Calculated properties

compound & space group & case & theory & remark & V/N [Å^3/atom] \\
\hline
ordered Si$_{0.5}$Ge$_{0.5}$ & P3m1, No. 156 & +1% biaxial strain in the (0001) plane & MACE-MPA-0 (machine-learned potential) & - & 22.1 \\
ScNbS4 & P-6m2 & - & PBE+D3(BJ) & - & 19.3 \\
CuBiH4 & Cmmm & at 1 GPa & r2SCAN+D3(BJ)-ATM & - & 10.9 \\
Zr$_2$AlC MAX phase & - & -1% biaxial strain in the (0001) plane & r²SCAN & - & 17.1 \\
Sc2AlGaO6 & Cm & at 4 GPa & MACE-MPA-0 (machine-learned potential) & - & 11.0 \\
ordered Mg$_{0.25}$Zn$_{0.75}$O & P3m1, No. 156 & - & PET-OMAD-S (machine-learned potential) & - & 11.8 \\
ErCoMnSi$_2$ & I$\bar{4}$m2, No. 119 & - & PBEsol & not the ground state & 14.6 \\
ordered Mg$_{0.5}$Zn$_{0.5}$O & Pmmn, No. 59 & +2% biaxial strain in the (010) plane & PET-OMat-S (machine-learned potential) & - & 10.1 \\